DFT results

the reaction HF + Y(OH)2(OYF2(H2O))(H2O) → YF3(H2O) + Y(OH)3(H2O) in water (non-ionized species at 1 mol·L⁻¹ in pure water, solvent not modeled explicitly) was studied in ωB97M-V/C-PCM//B3LYP-D4 (remark: checked against only a few measurements), where its Gibbs energy of reaction at 25 °C equals -21.1 kJ/mol.

Within r2SCAN+rVV10//rev-vdW-DF2, the reaction MoCp(CO)2(NO)* → Mo(CO)2(NO)* + (Cp)* on Mo(110) precovered with 4.6 H per nm² (supercell area of 1.75 nm²) (remark: the same calculation in rev-vdW-DF2 missed its lab check on clean surfaces' barriers; DFT didn't follow the whole path) is found to have an activation barrier from the adsorbed reactant of 2.93 eV and an energy of the transition state relative to the gas-phase reactant of -3.80 eV.

Within HSE06-D3//r2SCAN+rVV10, Br2 adsorbed on the hydroxylated α-Al2O3 (0001) surface (15.3 bridging OH nm⁻²) (molecularly adsorbed at 0.73 per nm²) (remark: not checked against measurements) is found to have an adsorption energy (negative if bound) of -0.74 eV.

wurtzite AlN with 8.33% Ti on the cation sublattice and 8.33% C on the anion sublattice (fully relaxed Al44Ti4C4N44 supercell, one special quasi-random structure) was studied in HSE (remark: not checked against measurements), where its lattice constant a equals 3.138 Å and its lattice constant c equals 4.970 Å.

Si–C scission (cluster: Si(OH)2F-CH3, model for: low-k SiCOH, etchant: aq. F⁻) (3 additional explicit H₂O, etchant at 1 mol L⁻¹, associative reaction path) was studied in LC-ωPBE-D3(BJ)/SMD//B3LYP-D4 (remark: this method missed its lab check; the change with temperature is unreliable), where its log10 of the Eyring rate per bond in s⁻¹ (80 °C, 1 mol/L of etchant) equals -16.8.

Al substituting for Hf at the 180° domain wall on (010) in ferroelectric orthorhombic (Pca2_1) HfO2 (defect of charge -1 at (0, 0, 0) in paraelectric parent coordinates, one per 53 Å² of Pbca-like wall, tetragonal pattern inverted, polar layers unshifted, oxygen traversing the cation plane as the wall advances) was studied in r2SCAN+rVV10 (remark: not checked against measurements; uncorrected for its images' field, which can attract the wall), where its barrier for the wall to step through the defect (easier direction) equals 0.683 eV, its barrier for the wall to step through the defect (harder direction) equals 0.919 eV, its highest overall climb for the wall to pass the defect (easier direction) equals 1.072 eV and its highest overall climb for the wall to pass the defect (harder direction) equals 1.076 eV.

A Ga atom (bonded to 5 O; 3.80 Å from the defect) at an O vacancy (charge 0; the missing O was bonded to 1 In, 1 Ga and 2 Zn; nearest metals In at 1.4 Å, Zn at 1.8 Å, Zn at 2.6 Å, Ga at 3.0 Å and Ga at 3.6 Å) in amorphous multicomponent oxide with In, Ga and Zn cations in a mole ratio of 3:1:2 was studied in r²SCAN (remark: not checked against measurements; a learned potential made the glass; with the core hole its sign may differ), where its initial-state Ga 1s binding-energy shift (relative to its element's mean in the defect-free film) equals -0.05 eV and its initial-state Ga 1s binding-energy shift (relative to the same atom without the defect) equals -0.24 eV.

An O atom (bonded to C, and to Ru of the surface; O-C 1.24 Å, O-surface Ru 2.17 Å; one of 3 alike) of intact adsorbed W(CO)6 on bare RuAl(110) (coverage 1.00 per nm²) was studied in r2SCAN+rVV10 (remark: at best metastable, as a reacted form is lower), where its height above the adsorbate-free surface's top heavy atom equals 2.1 Å.

P-for-Ti substitution at the (113) twin boundary of C54-TiSi2 (solute coverage 2.79 nm⁻², axes a < b < c) was studied in r²SCAN, where its shortest P-Si distance equals 2.47 Å, its shortest P-Ti distance equals 2.53 Å, its Bader charge of the P solute equals -0.96 e and its expansion normal to the boundary, relative to the clean one equals -0.06 Å.

Within harmonic transition-state theory on r2SCAN+rVV10//rev-vdW-DF2, BH2(ads) → BH(ads) + H(ads) on the Ru(10-11) surface (remark: the same calculation in rev-vdW-DF2 missed its lab check on barriers) is found to have a log10 of the forward rate constant in s⁻¹ (200 °C) of 12.2, a log10 of the forward rate constant in s⁻¹ (300 °C) of 12.4, a log10 of the forward rate constant in s⁻¹ (400 °C) of 12.5 and a log10 of the backward rate constant in s⁻¹ (300 °C, per site at unit coverages) of 8.4.

Within r²SCAN, a sodium-on-titanium substitution in tetragonal BaO3Ti (remark: the perfect host is probably unstable at 0 K; this charge state isn't settled) is found to have a Bader charge of the Na atom (defect charge 0) of 0.85 e and a Bader charge of the Na atom (defect charge -3) of 0.85 e.

the reaction cyclo[CH(SiCl2)CHCHCHCH]* → cyclo[CH(SiCl)CHCHCHCH]* + Cl* on Si-terminated TiSi(210) (axes b < c < a) was studied in RPBE//rev-vdW-DF2, where its activation barrier from the adsorbed reactant equals 0.09 eV.

S on O's site in HfZrO4 (Pc) (an ordered alloy, in its lowest form at each charge) was studied in DD-r2SCAN (remark: not checked against measurements), where its lowest principal value of the elastic dipole (positive if it expands the crystal) (charge +2, Fermi level at the valence band top) equals 7.6 eV, its middle principal value of the elastic dipole (positive if it expands the crystal) (charge +2, Fermi level at the valence band top) equals 23.7 eV and its highest principal value of the elastic dipole (positive if it expands the crystal) (charge +2, Fermi level at the valence band top) equals 26.3 eV.

Within r2SCAN+rVV10 with HSE06 band edges + a hydrogenic model with r2SCAN's band mass, a chlorine-on-arsenic substitution in AsIn (growth conditions chosen to minimise the dopant's formation energy, chemical potentials of -2.02 eV (Cl) and -0.72 eV (As) referenced to the elements) (remark: not checked against measurements) is found to have a formation energy with Fermi level at valence band top (charge +1) of 0.43 eV and a formation energy with Fermi level at valence band top (charge 0) of 0.86 eV.

Within ωB97X-D3(BJ), gaseous SiHBr2I⁺ (doublet, cation of: dibromoiodosilane) is found to have a Hirshfeld spin population on the H atom of 0.00, a lowest Hirshfeld spin population on one Br atom of 0.00, a highest Hirshfeld spin population on one Br atom of 0.30 and a Hirshfeld spin population on the I atom of 0.69.

Within r²SCAN, an excess Mg atom in non-crystalline Si3N4 (defect charge 0, energetically preferred site of each cell, arithmetic mean over cells) (remark: this method missed its lab check; a learned potential made the glass; the guest binds to a flaw of the glass in some cells) is found to have a distance from Mg to its nearest atom of 2.02 Å.